Computed values

When HfCl4 adsorbed on a full inhibitor layer of methanesulfonic acid (bound by MeSO3H → CH3SO3* + ½ H2; 5.7 per nm²) on bare Ru(0001) (1.57 nm² cell, gas at 10 Pa) is calculated with transition-state theory on optB88-vdW//r²SCAN+rVV10 (remark: not checked against measurements; with estimated vibrations), the log10 of the equilibrium fractional coverage by the intact molecule at 250 °C, ignoring reactions is 0.0.

We ran transition-state theory on HSE06-D3(BJ)//r²SCAN+rVV10 on (benzene)(1,3-cyclohexadiene)ruthenium adsorbed on a full inhibitor layer of (dimethylamino)trimethylsilane (bound by SiMe3(NMe2) + H* → SiC3H9* + C2H7N; 0.7 per nm²) on SiOCH, modeled as methylated amorphous SiO2 with 2.8 Si-CH3 and 1.4 OH per nm² (cell footprint 1.45 nm², gas pressure set to 10 Pa) (remark: not checked against measurements; one patch of a glass that a learned potential made; the slab may have a lower form; with estimated vibrations) and found that its log10 of the equilibrium fractional coverage by the intact molecule at 250 °C, ignoring reactions is -7.7.

We ran transition-state theory on rev-vdW-DF2//r²SCAN+rVV10 on MoCl5 adsorbed on a full inhibitor layer of benzotriazole (bound by benzotriazole → C6H5N3*; 2.0 per nm²) on bare W(110) (1.48 nm² cell, gas at 10 Pa) (remark: not checked against measurements; with estimated vibrations) and found that its log10 of the equilibrium fractional coverage by the intact molecule at 400 °C, ignoring reactions is -1.9.

We ran transition-state theory on r²SCAN+rVV10 on RuO4 adsorbed on bare molybdenum(110) (cell footprint 1.12 nm², gas pressure set to 10 Pa) and found that its log10 of the equilibrium fractional coverage by the intact molecule at 250 °C, ignoring reactions is 0.0.

We ran transition-state theory on HSE06-D3(BJ)//r²SCAN+rVV10 on MoO2Cl2 adsorbed on a full inhibitor layer of acetylacetone (enol) (bound by Hacac + OH* → C5H7O2* + H2O; 3.6 per nm²) on amorphous Al2O3 with 7.2 OH per nm² (1.11 nm² cell, gas at 10 Pa) (remark: not checked against measurements; one patch of a glass that a learned potential made; the slab has a lower form; with estimated vibrations) and found that its log10 of the equilibrium fractional coverage by the intact molecule at 400 °C, ignoring reactions is -9.9.

We ran transition-state theory on r²SCAN+rVV10 on HCOOH adsorbed on bare Cu(111) (0.88 nm² cell, gas at 10 Pa) and found that its log10 of the equilibrium fractional coverage by the intact molecule at 250 °C, ignoring reactions is -6.4.

When tetrakis(dimethylamido)zirconium adsorbed on a full inhibitor layer of acetic acid (bound by AcOH → C2H3O2* + ½ H2; 5.6 per nm²) on bare TiN(100) (1.78 nm² cell, gas at 10 Pa) is calculated with transition-state theory on rev-vdW-DF2//r²SCAN+rVV10 (remark: not checked against measurements; its electronic state is in doubt; with estimated vibrations), the log10 of the equilibrium fractional coverage by the intact molecule at 250 °C, ignoring reactions is -12.8.

We ran transition-state theory on HSE06-D3(BJ)//r²SCAN+rVV10 on (benzene)(1,3-cyclohexadiene)ruthenium adsorbed on a full inhibitor layer of acetic acid (bound by AcOH + NH2* → C2H3O2* + NH3; 4.3 per nm²), less one molecule per cell, on amorphous Si3N4 with 4.3 NH2 and 4.3 NH per nm² (1.16 nm² cell, gas at 10 Pa) (remark: not checked against measurements; one patch of a glass that a learned potential made; the slab has a lower form; with estimated vibrations) and found that its log10 of the equilibrium fractional coverage by the intact molecule at 250 °C, ignoring reactions is -6.7.

When BCl3 adsorbed on H-covered Si0.5Ge0.5(100)-(2×1) in which both atoms of every dimer carry one H each (cell footprint 1.22 nm², gas pressure set to 10 Pa) is calculated with transition-state theory on ωB97M-V//r²SCAN+rVV10 (remark: not checked against measurements; one random arrangement of the alloy), the log10 of the equilibrium fractional coverage by the intact molecule at 250 °C, ignoring reactions is -8.6.

We ran transition-state theory on optB88-vdW//r²SCAN+rVV10 on (dimethylamino)trimethylsilane adsorbed on bare Pt(111) (1.07 nm² cell, gas at 10 Pa) (remark: not checked against measurements; its electronic state is in doubt) and found that its log10 of the equilibrium fractional coverage by the intact molecule at 250 °C, ignoring reactions is -2.3.

When H2O adsorbed on a full inhibitor layer of hexamethyldisilazane (bound by SiMe3(NHSiMe3) + H* → SiC3H9* + SiC3H11N; 2.5 per nm²) on amorphous HfO2 surface with an OH density of 6.7 nm⁻² (cell footprint 1.19 nm², gas pressure set to 10 Pa) is calculated with transition-state theory on HSE06-D3(BJ)//r²SCAN+rVV10 (remark: r2SCAN+rVV10 missed its lab check on layers' densities and losses; one patch of a glass that a learned potential made), the log10 of the equilibrium fractional coverage by the intact molecule at 250 °C, ignoring reactions is -4.3.

When bis(ethylcyclopentadienyl)ruthenium adsorbed on amorphous WO3 with 4.1 OH/nm² (model of the native oxide on W) (cell footprint 1.46 nm², gas pressure set to 10 Pa) is calculated with transition-state theory on r²SCAN+rVV10 (remark: not checked against measurements; one patch of a glass that a learned potential made), the log10 of the equilibrium fractional coverage by the intact molecule at 250 °C, ignoring reactions is -3.7.

When bis(acetylacetonato)dioxomolybdenum adsorbed on amorphous MoO3 surface bearing 4.1 OH groups per square nanometer, a model of the native oxide on Mo metal (cell footprint 1.46 nm², gas pressure set to 10 Pa) is calculated with transition-state theory on optB88-vdW//r²SCAN+rVV10 (remark: not checked against measurements; one patch of a glass that a learned potential made), the log10 of the equilibrium fractional coverage by the intact molecule at 250 °C, ignoring reactions is 0.0.

We ran transition-state theory on r²SCAN+rVV10 on HfCl4 adsorbed on a full inhibitor layer of acetic acid (bound by AcOH + OH* → C2H3O2* + H2O; 3.9 per nm²) on amorphous Ta2O5 surface with an OH density of 4.7 nm⁻² (cell footprint 1.27 nm², gas pressure set to 10 Pa) (remark: not checked against measurements; one patch of a glass that a learned potential made; the slab has a lower form; with estimated vibrations) and found that its log10 of the equilibrium fractional coverage by the intact molecule at 250 °C, ignoring reactions is 0.0.

We ran transition-state theory on r²SCAN+rVV10 on tricarbonyl(cycloheptatriene)molybdenum adsorbed on Cu2O(100) slab with 5.6 bridge-bonded OH per nm² (native Cu oxide model) (cell footprint 1.43 nm², gas pressure set to 10 Pa) (remark: not checked against measurements) and found that its log10 of the equilibrium fractional coverage by the intact molecule at 250 °C, ignoring reactions is -5.5.